Simulation summary

InGaZnO4 [P2/m], Ga on Zn's site next to a vacancy of In, Ga and Zn ordered in rows, charge -1, spin 1/2, on the In site with 6 O at a mean 2.19 Å, about Cs symmetry, nucleus: In with 6 O at 2.15 to 2.21 Å, 3.83 Å from the atom with the most spin
functional: hybrid DFT (HSE06)
remark: the isotropic part lacks core polarization
smallest-magnitude principal value of the ¹¹⁵In hyperfine tensor: -1.51 MHz
intermediate-magnitude principal value of the ¹¹⁵In hyperfine tensor: -2.64 MHz
¹¹⁵In hyperfine A-tensor eigenvalue with the largest absolute value: -2.72 MHz

cubic In2O3, Cr-for-In substitution (Cr_In), charge +1, spin 1, on the In site with 6 O at a mean 2.19 Å, about C2 symmetry, nucleus: In with 6 O at 2.12 to 2.32 Å, 3.82 Å from the atom with the most spin, mean of 2 alike
functional: hybrid DFT (HSE06)
remark: the isotropic part lacks core polarization
smallest-magnitude principal value of the ¹¹⁵In hyperfine tensor: 12.2 MHz
intermediate-magnitude principal value of the ¹¹⁵In hyperfine tensor: 12.2 MHz
¹¹⁵In hyperfine A-tensor eigenvalue with the largest absolute value: 14.1 MHz